DFT results

When monoclinic Ga2Al4N3As3 (#8) (uniaxial [100] strain of +0.8%) is calculated with PBEsol, the density of states within about 0.4 eV of the Fermi energy is 0.089 states/eV per atom, the strain energy per atom is 0.325 meV/atom and the uniaxial stress (tension positive) is 0.762 GPa. We ran PBEsol on TaNbW8Mo2 (Cm) (remark: doubtful: it relaxed to a cell whose proportions differ from the given one's by over 8%) and found that its density of states within about 0.4 eV of the Fermi energy is 0.441 states/eV per atom, its VRH shear modulus G is 135.7 GPa, its isotropic Young's modulus in the Voigt–Reuss–Hill (VRH) scheme is 352.7 GPa, its highest Γ-point phonon frequency of the simulation cell is 263.8 1/cm, its mixing energy relative to NbW4Mo and TaW4Mo in the Amm2 structure is -0.078 meV/atom and its VRH Poisson's ratio is 0.300. When monoclinic Mg6Hf2ZrIn3 (#12) (4 GPa) is calculated with r2SCAN, the density of states within about 0.4 eV of the Fermi energy is 0.398 states/eV per atom. We ran optB86b-vdW on BaNbP2O8 (C2/m) (remark: doubtful: a missing or small moment may come from starting with too little spin, or none) and found that its density of states within about 0.4 eV of the Fermi energy is 0.516 states/eV per atom. When WS3 (Pmma) is calculated with r2SCAN (remark: doubtful), the density of states within about 0.4 eV of the Fermi energy is 0.231 states/eV per atom. When monoclinic YZnIn2 (#12) is calculated with HSE06, the density of states within about 0.4 eV of the Fermi energy is 0.293 states/eV per atom. We ran TPSS on monoclinic Pd5In (#10) and found that its density of states within about 0.4 eV of the Fermi energy is 0.879 states/eV per atom. We ran HSE06 on tetragonal Ba2Sr2Mg4SiGe3 (#107) and found that its density of states within about 0.4 eV of the Fermi energy is 0.069 states/eV per atom and its mixing energy relative to BaSrMg2Si2 and BaSrMg2Ge2 in the P4mm structure is -0.350 meV/atom. We ran optB88-vdW on monoclinic CaYAu2Zn2 (#12) and found that its density of states within about 0.4 eV of the Fermi energy is 0.614 states/eV per atom. We ran HSE06 on tetragonal Ba10CaLa (#139) (-1% isotropic strain within the (100) plane) and found that its density of states within about 0.4 eV of the Fermi energy is 1.259 states/eV per atom, its strain energy per atom is 0.820 meV/atom and its mean in-plane stress (negative in compression) is -0.194 GPa. We ran HISS on tetragonal Sc3Ti3Ru2Al4 (#139) (shear strain of +4.5% between the [100] and [001] directions) and found that its density of states within about 0.4 eV of the Fermi energy is 0.455 states/eV per atom, its strain energy per atom is 10.73 meV/atom and its shearing stress is 4.740 GPa. When rhombohedral KHfTe2 (#160) is calculated with r2SCAN, the density of states within about 0.4 eV of the Fermi energy is 0.483 states/eV per atom and the highest Γ-point phonon frequency of the simulation cell is 177.2 1/cm. When TaMo3 (Immm) is calculated with LDA (VWN), the density of states within about 0.4 eV of the Fermi energy is 0.514 states/eV per atom. When orthorhombic BaAu2GaGe (#22) is calculated with HSE06, the density of states within about 0.4 eV of the Fermi energy is 0.395 states/eV per atom. We ran r2SCAN on monoclinic Y2SiTe (#12) and found that its density of states within about 0.4 eV of the Fermi energy is 0.269 states/eV per atom. We ran r2SCAN on orthorhombic W3Ta8Mo (#71) (8 GPa) and found that its density of states within about 0.4 eV of the Fermi energy is 0.884 states/eV per atom. When trigonal CrTaAs2 (#164) is calculated with r2SCAN+rVV10, the density of states within about 0.4 eV of the Fermi energy is 0.471 states/eV per atom and the largest local magnetic moment (spin contribution) is 3.177 Bohr magnetons. We ran vdW-DF-C09 on tetragonal cobalt distannide (CoSn2) (#140) and found that its density of states within about 0.4 eV of the Fermi energy is 0.589 states/eV per atom. When Ti2WMoS2Se6 (Pmm2) (+1% biaxial strain in the (010) plane) is calculated with v2-sregTM, the density of states within about 0.4 eV of the Fermi energy is 0.543 states/eV per atom. When trigonal Re4S5Se3 (#156) (fixed W4S5Se3 cell) is calculated with LDA, the density of states within about 0.4 eV of the Fermi energy is 0.941 states/eV per atom, the largest local magnetic moment (spin contribution) is 0.001 Bohr magnetons and the spin polarization around the Fermi energy is 4.27 %. When Ag6CuNiIn4 (Cm) is calculated with BLYP (remark: doubtful), the density of states within about 0.4 eV of the Fermi energy is 0.336 states/eV per atom. When orthorhombic FrPdH2 (#63) is calculated with SCAN, the density of states within about 0.4 eV of the Fermi energy is 0.124 states/eV per atom. When rhombohedral Hf2TaNb3N6 (#155) is calculated with r2SCAN-L, the density of states within about 0.4 eV of the Fermi energy is 0.327 states/eV per atom. We ran PBEsol+SOC on tetragonal CrAl3 (#139) and found that its density of states within about 0.4 eV of the Fermi energy is 0.464 states/eV per atom, its largest local magnetic moment (spin contribution) is 1.968 Bohr magnetons and its maximum magnitude of the site-projected orbital moment is 0.012 Bohr magnetons. We ran LDA on MgSc4Zr (P4/mmm) and found that its density of states within about 0.4 eV of the Fermi energy is 1.530 states/eV per atom. When tetragonal Rh3P2 (#115) is calculated with vdW-DF-cx, the density of states within about 0.4 eV of the Fermi energy is 0.573 states/eV per atom. We ran PBEsol on MnZn12 (Im-3) (on the lattice of MnAl12) and found that its density of states within about 0.4 eV of the Fermi energy is 0.423 states/eV per atom, its spin polarization around the Fermi energy is -12.02 % and its largest local magnetic moment (spin contribution) is 2.991 Bohr magnetons. When monoclinic CoAgTe4 (#10) is calculated with r2SCAN+rVV10, the density of states within about 0.4 eV of the Fermi energy is 0.430 states/eV per atom. We ran rev-vdW-DF2 on orthorhombic HfZrTi2Ta4Ge4 (#38) (8 GPa) and found that its density of states within about 0.4 eV of the Fermi energy is 0.536 states/eV per atom. When orthorhombic Mn2Al3In (#69) is calculated with PBEsol, the density of states within about 0.4 eV of the Fermi energy is 0.597 states/eV per atom, the spin polarization around the Fermi energy is -13.51 %, the VRH shear modulus G is 71.57 GPa, the isotropic Young's modulus in the Voigt–Reuss–Hill (VRH) scheme is 174.7 GPa, the highest Γ-point phonon frequency of the simulation cell is 386.8 1/cm and the largest local magnetic moment (spin contribution) is 1.460 Bohr magnetons. We ran PBEsol on FePd (Fddd) and found that its density of states within about 0.4 eV of the Fermi energy is 0.984 states/eV per atom, its spin polarization around the Fermi energy is -69.58 %, its highest Γ-point phonon frequency of the simulation cell is 234.9 1/cm and its largest local magnetic moment (spin contribution) is 2.942 Bohr magnetons. Measurements on FePd (CuAu (L1_0) type, ordered, P4/mmm) find an ordered moment of 2.9 μB (for Fe, extrapolated to 0 K, neutron diffraction and magnetization). We ran HSE06 on tetragonal Ti4MoNi (#123) and found that its density of states within about 0.4 eV of the Fermi energy is 1.017 states/eV per atom.